Calculated properties

When Sr3CdIn2Al6Sb3 [P31m, No. 157] is calculated with DFT (PBEsol), the N(E) within ~0.4 eV of E_F is 0.314 states/eV per atom and the mixing enthalpy with respect to P3m1 SrInAl2Sb and P3m1 SrCdAl2Sb is 0.965 meV/atom.
When Ga2AlInO6 [R3] is calculated with PBE0@PBE, the computed VBM–CBM gap is 4.72 eV.
We ran vdW-DF-cx on a 2D form of TaWS4 [Cm, No. 8] (1L) and found that its N(E) within ~0.2 eV of E_F is 0.409 states/eV per atom.
We ran DFT (PBEsol) on ordered PbTe0.25S0.25Se0.5 [I4/mmm, No. 139] and found that its average volume per atom is 29.1 Å^3/atom.